Simulation summary

Calculations on interstitial Rh in 4H-SiC (P63mc) (4H polytype, charge +1, spin 1, about C3v symmetry, nucleus: Si with 4 C at 1.85 to 1.88 Å, 4.0 Å from the atom with the most spin, mean of 3 alike) with HSE (remark: the ground state is unsure; the isotropic part lacks core polarization) yield an isotropic HFCC of ²⁹Si of -29.2 MHz and a ²⁹Si anisotropic hyperfine parameter b (with A∥ = a + 2b) of -3.37 MHz. With HSE, we obtain for the Fe–Au complex (Fe_{i}–Au_{Si}) in diamond cubic elemental silicon (#227) (charge +1, spin 1, about Cs symmetry, nucleus: Si with 4 Si at 2.35 to 2.41 Å and 1 Fe at 2.66 Å, 2.66 Å from the atom with the most spin) (remark: may be spin-contaminated; the isotropic part lacks core polarization) an isotropic HFCC of ²⁹Si of -7.08 MHz and a ²⁹Si anisotropic hyperfine parameter b (with A∥ = a + 2b) of -1.89 MHz. With r2SCAN on HSE06 geometries, we obtain for Al on Si's site next to Si on Hf's site in HfSiO4 (I41/amd) (charge -2, spin 1/2, about C1 symmetry, nucleus: Si with 3 O at 1.67 to 1.77 Å, part of the defect and with the most spin) (remark: the isotropic part lacks core polarization) an isotropic HFCC of ²⁹Si of -2384 MHz and a ²⁹Si anisotropic hyperfine parameter b (with A∥ = a + 2b) of -53.9 MHz. With r2SCAN on HSE06 geometries, we obtain for an Ir interstitial (Ir_{i}) in β-trisilicon tetranitride (charge -2, spin 1/2, about C3h symmetry, nucleus: Si with 4 N at 1.72 to 1.74 Å, 6.05 Å from the atom with the most spin, mean of 6 alike) (remark: this charge is never the stable one; the isotropic part lacks core polarization) an isotropic HFCC of ²⁹Si of -1.25 MHz and a ²⁹Si anisotropic hyperfine parameter b (with A∥ = a + 2b) of -0.05 MHz. With HSE, we obtain for the P–B complex (PSi–BSi) in disilicon dinitride oxide (#36) (charge -1, spin 1/2, about C1 symmetry, nucleus: Si with 1 O at 1.63 Å and 3 N at 1.71 to 1.74 Å, 3.16 Å from the atom with the most spin) (remark: this charge is never the stable one; the isotropic part lacks core polarization) an isotropic HFCC of ²⁹Si of -60.9 MHz and a ²⁹Si anisotropic hyperfine parameter b (with A∥ = a + 2b) of -3.58 MHz.